## a-HfO2 (6.7 OH/nm²), surface Hf atom (bonded to 6 O, and to O of the adsorbate; 3.2 Å below the adsorbate-free surface's top heavy atom) beside intact adsorbed acetylacetone (enol), adsorbed at an areal density of 0.84/nm²
r²SCAN on r²SCAN+rVV10 geometries results
remark: one small patch, and a learned potential made the glass
ground-state Bader charge of Hf: 2.64 e
Hf Bader charge (core-hole state, incl. hole charge): 2.79 e